| Formula | Symmetry | Theory | Lowest optical phonon frequency at Γ (imaginary shown as negative) [cm-1] |
|---|---|---|---|
| CoAu2AgSn4 | P2/m | MACE-MPA-0 (machine-learned potential) | 20.59 |
| GaBAsSb | R3m | DFT-PBE | 71.72 |
| HfTiN2 | Pmmn | PET-OMat-S (machine-learned potential) | 133.7 |
| GaAlAs₂ | #156 | DFT (LDA) | 60.88 |